crystal; symmetry; case; method; result
Na3BrI2; I4/mmm; -; PBEsol; "elastic constant C33 37.88 GPa; elastic constant C44 7.52 GPa; Poisson's ratio (Hill average) 0.268; longitudinal speed of sound in a polycrystal 2.933 km/s; transverse speed of sound in a polycrystal 1.651 km/s; elastic Debye temperature 174.6 K"
Fe₃Co; #129; -; EAM (force field); "elastic constant C44 123.3 GPa; Poisson's ratio (Hill average) 0.317; longitudinal speed of sound in a polycrystal 5.845 km/s; transverse speed of sound in a polycrystal 3.028 km/s; elastic Debye temperature 446.6 K"
ScAu₃(001); #59; 10.0 Å film; LDA; calculated band gap 0.00 eV
Rb₂HgGeSe₄; #82; -; r²SCAN+SOC; hole mass (harmonic mean over directions) 0.800 m_e